{"formula": "TiVAl2 (1 0 0) surface", "sg": "I4/mmm", "case": "slab thickness = 5.8 Å", "xc": "r²SCAN", "remark": "doubtful", "magnetic moment per atom [Bohr magnetons per atom]": 0.10}
{"formula": "HfZrAuAg (1 1 0) surface", "sg": "P4mm", "case": "slab thickness = 4.9 Å", "xc": "HSEsol", "computed band gap [eV]": 0.00}
{"formula": "Pd2MnTe4", "sg": "I4_1/amd", "case": "substitutional antimony impurity at the tellurium site, 1 in every 16 substituted", "xc": "PET-OMat-S (machine-learned potential)", "substitution energy [eV]": 0.29}
{"formula": "Ba2ZrSnO6", "sg": "P4/mmm", "xc": "r²SCAN", "a [Å]": 5.880, "length of lattice vector c [Å]": 4.186}
{"formula": "Y2ScAlO6", "sg": "P21/c", "xc": "MACE-MPA-0 (machine-learned potential)", "average volume per atom [Å3/atom]": 11.5}
{"formula": "LaPd8In2", "sg": "P-1", "case": "Ni substituting for Pd (site 4 of 4), 1 in 24", "xc": "GGA-PBEsol", "DOS within ~0.4 eV of EF [states/eV per atom]": 0.467}
{"formula": "V3Mo2Pd (1 1 0) surface", "sg": "P4/mmm", "case": "slab thickness = 8.7 Å", "xc": "HSE", "WF [eV]": 4.62}
{"formula": "In5AlP6", "sg": "C2", "case": "substitutional tellurium impurity at the phosphorus site (site 3 of 3), 1 in every 18 substituted", "xc": "r²SCAN", "a [Å]": 13.10, "unit-cell parameter b [Å]": 5.883, "length of lattice vector c [Å]": 8.344, "average bond length at the dopant site (4 nearest neighbors) [Å]": 2.840, "change in cell volume per atom [%]": 2.491}
{"formula": "dicalcium cuprate", "sg": "Immm", "case": "substitutional bismuth impurity at the calcium site, 1 in every 10 substituted", "xc": "AM05", "DOS within ~0.4 eV of EF [states/eV per atom]": 0.184}
{"formula": "Ba2SrGe6", "sg": "Immm", "xc": "TM", "DOS within ~0.4 eV of EF [states/eV per atom]": 0.325}
{"formula": "K2IrO4", "sg": "C2/m", "xc": "BEEF-vdW", "remark": "doubtful: it includes the strain energy of another functional's geometry", "ΔEf [eV atom⁻¹]": -1.16}
{"formula": "KNaTeBr6", "sg": "P312", "case": "neutral potassium interstitial, simulation box of 27 atoms", "xc": "r²SCAN", "largest host-atom relaxation distance [Å]": 2.518}